Computed values

Task: estimate the r2SCAN-D4//ωB97X-D3(BJ) result for the electron-induced fragmentation of a free Ti(SH) molecule into a singly charged titanium cation, neutral SH and 2 outgoing electrons (remark: not checked against measurements).
Answer: thermochemical onset at 0 K 10.02 eV

Q: What does B2GP-PLYP-D3(BJ)//ωB97X-D3(BJ) give for the gas-phase dissociative ionization e⁻ + MeSO3H → CH3SO3 + H⁺ + 2 e⁻ (parent molecule: methanesulfonic acid) (remark: not checked against measurements)?
A: The thermochemical onset at 0 K is 18.11 eV.

Q: What does ωB97M-V//ωB97X-D3(BJ) give for the reaction GaBr₂I(g) + e⁻ → GaBrI⁺(g) + Br(g) + 2e⁻ (remark: not checked against measurements)?
A: The thermochemical onset at 0 K is 10.96 eV.

Q: What does B2GP-PLYP-D3(BJ)//ωB97X-D3(BJ) give for the gas-phase ion-pair formation e⁻ + IrCp(CO)(NH3) → Ir(CO)(NH3)⁺ + Cp⁻ + e⁻ (remark: not checked against measurements)?
A: The thermochemical onset at 0 K is 8.99 eV.

Q: What does PBE0-D3(BJ)//ωB97X-D3(BJ) give for the gas-phase dissociative ionization e⁻ + MoCp2(OMe) → MoCp(OMe) + Cp⁺ + 2 e⁻ (remark: not checked against measurements)?
A: The thermochemical onset at 0 K is 11.35 eV.

Q: What does ωB97M-V//ωB97X-D3(BJ) give for the gas-phase ion-pair formation e⁻ + GeN → Ge⁻ + N⁺ + e⁻ (parent molecule: germanium mononitride) (remark: not checked against measurements)?
A: The thermochemical onset at 0 K is 16.83 eV.

Task: estimate the r2SCAN-D4//ωB97X-D3(BJ) result for the gas-phase dissociative ionization e⁻ + Ge(NMe2)3 → Ge(NMe2)2 + NMe2⁺ + 2 e⁻ (remark: not checked against measurements; a ground state's spin is unsure; the ion is taken intact, though it has a lower isomer).
Answer: thermochemical onset at 0 K 9.65 eV

Task: estimate the PBE0-D3(BJ)//ωB97X-D3(BJ) result for the gas-phase dissociative ionization e⁻ + GeH2Me2 → GeH2Me⁺ + CH3 + 2 e⁻ (remark: not checked against measurements).
Answer: thermochemical onset at 0 K 10.59 eV

Q: What does CCSD(T)//ωB97X-D3(BJ) give for the gas-phase ion-pair formation e⁻ + RuMe(CO) → Ru(CO)⁺ + CH3⁻ + e⁻ (remark: not checked against measurements; some of this molecule's thresholds have a large triples correction)?
A: The thermochemical onset at 0 K is 9.86 eV.

Q: What does r2SCAN-D4//ωB97X-D3(BJ) give for dissociative electron attachment to gas-phase NbF₅(CO) producing NbF₅⁻ and CO (remark: not checked against measurements)?
A: The thermochemical onset at 0 K is -1.20 eV.

Q: What does CCSD(T)//ωB97X-D3(BJ) give for the gas-phase dissociative ionization e⁻ + MoCl2(NCMe) → MoCl2⁺ + MeCN + 2 e⁻ (NCMe: acetonitrile) (remark: not checked against measurements; some of this molecule's thresholds have a large triples correction)?
A: The thermochemical onset at 0 K is 10.34 eV.

Q: What does B2GP-PLYP-D3(BJ)//ωB97X-D3(BJ) give for the gas-phase dissociative electron attachment e⁻ + Ru(CO)3(NMe3) → Ru(CO)3⁻ + NMe3 (remark: not checked against measurements)?
A: The thermochemical onset at 0 K is -0.18 eV.

Task: estimate the B2GP-PLYP-D3(BJ)//ωB97X-D3(BJ) result for the gas-phase ion-pair dissociation e⁻ + PbOCl₂ → PbCl₂⁺ + O⁻ + e⁻ (remark: not checked against measurements).
Answer: thermochemical onset at 0 K 9.42 eV

Q: What does B2GP-PLYP-D3(BJ)//ωB97X-D3(BJ) give for the gas-phase ion-pair formation e⁻ + SiMe(NC4H8) → SiMe⁻ + NC4H8⁺ (rearranged) + e⁻ (ligand: pyrrolidino) (remark: not checked against measurements)?
A: The thermochemical onset at 0 K is 8.43 eV.

Q: What does r2SCAN-D4//ωB97X-D3(BJ) give for the gas-phase ion-pair formation e⁻ + WMe5 → WMe4⁺ + CH3⁻ + e⁻ (remark: not checked against measurements)?
A: The thermochemical onset at 0 K is 8.19 eV.

Task: estimate the r2SCAN-D4//ωB97X-D3(BJ) result for the gas-phase dissociative electron attachment e⁻ + SiH3(nPr) → SiH3 + nPr⁻ (remark: not checked against measurements).
Answer: thermochemical onset at 0 K 3.47 eV

Q: What does PBE0-D3(BJ)//ωB97X-D3(BJ) give for the gas-phase dissociative ionization e⁻ + PBr3 → PBr2 + Br⁺ + 2 e⁻ (remark: not checked against measurements)?
A: The thermochemical onset at 0 K is 14.32 eV.

Q: What does PBE0-D3(BJ)//ωB97X-D3(BJ) give for dissociative electron attachment to gas-phase GeF₂(OH) producing GeF₂⁻ and OH (remark: not checked against measurements)?
A: The thermochemical onset at 0 K is 1.11 eV.

Task: estimate the r2SCAN-D4//ωB97X-D3(BJ) result for the gas-phase ion-pair formation e⁻ + iPrNH2 → (CH3)2CNH2⁺ + H⁻ + e⁻ (parent molecule: isopropylamine) (remark: not checked against measurements).
Answer: thermochemical onset at 0 K 8.25 eV

Task: estimate the PBE0-D3(BJ)//ωB97X-D3(BJ) result for the gas-phase dissociative ionization e⁻ + SiMe2(OH)2 → SiMe2(OH)⁺ + OH + 2 e⁻ (remark: not checked against measurements).
Answer: thermochemical onset at 0 K 11.71 eV

Task: estimate the ωB97M-V//ωB97X-D3(BJ) result for the gas-phase dissociative ionization e⁻ + SnCl4(NHMe2) → SnCl4 + HNMe2⁺ + 2 e⁻ (remark: not checked against measurements).
Answer: thermochemical onset at 0 K 9.03 eV

Q: What does PBE0-D3(BJ)//ωB97X-D3(BJ) give for the gas-phase ion-pair formation e⁻ + CClBr2 → CClBr⁺ + Br⁻ + e⁻ (remark: not checked against measurements)?
A: The thermochemical onset at 0 K is 8.02 eV.

Task: estimate the ωB97M-V//ωB97X-D3(BJ) result for the gas-phase dissociative electron attachment e⁻ + InMe2(NMe2) → InMe2 + NMe2⁻ (remark: not checked against measurements).
Answer: thermochemical onset at 0 K 2.22 eV

Q: What does B2GP-PLYP-D3(BJ)//ωB97X-D3(BJ) give for the gas-phase dissociative ionization e⁻ + In(C5Me5) → In + C5Me5⁺ + 2 e⁻ (remark: not checked against measurements)?
A: The thermochemical onset at 0 K is 9.80 eV.